Simulation summary

The sulfur–vacancy pair in C (Fd-3m, cubic) (charge -1, spin 1/2, about D3d symmetry, nucleus: S with 6 C at 1.97 Å, part of the defect and with the most spin) was studied in PBEsol on HSE06 geometries (remark: the isotropic part lacks core polarization), where its isotropic ³³S hyperfine coupling a equals 1013 MHz and its axial ³³S hyperfine coupling b (A∥ = a + 2b) equals -1.35 MHz. Within DD-PBE0 on HSE06 geometries, substitutional sulfur adjacent to a nickel interstitial defect in diamond cubic Si (charge +1, spin 1/2, about C1 symmetry, nucleus: S with 1 Ni at 2.22 Å and 3 Si at 2.29 to 2.49 Å, part of the defect, 2.22 Å from the atom with the most spin) (remark: the isotropic part lacks core polarization) is found to have an isotropic ³³S hyperfine coupling a of 178 MHz and an axial ³³S hyperfine coupling b (A∥ = a + 2b) of 3.07 MHz.